First-principles data

1. Ge(100)-(2×1), with one H on each dimer atom, reaction Ge-H* + Ti(NMe2)4 → Ge-NMe2* + TiH(NMe2)3 (ligand's swap with surface hydrogen), 1.28 nm² cell: r2SCAN+rVV10 zero-point correction to the activation barrier (from the adsorbed state) 0.00 eV, zero-point correction to the transition-state energy (relative to the separated reactants) 0.02 eV, zero-point correction to the adsorption energy before reaction 0.01 eV, zero-point correction to the reaction energy (from the separated reactants to the separated products) -0.01 eV
2. hydroxylated α-cristobalite SiO2(101) with 4.9 single silanols per nm², reaction O-Co(C5H5)* + iPrOH → O-Co(OiPr)* + CpH (co-reactant's ligand exchange; following O-H* + CoCp2 → O-Co(C5H5)* + CpH; the grafted Co is bonded to one O and one OH of the surface), 1.63 nm² cell: r2SCAN+rVV10 (remark: the reference surface isn't in its lowest form; the reference surface relaxed to a lower form) zero-point correction to the activation barrier (from the adsorbed state) -0.13 eV, zero-point correction to the transition-state energy (relative to the separated reactants) -0.10 eV, zero-point correction to the adsorption energy before reaction 0.03 eV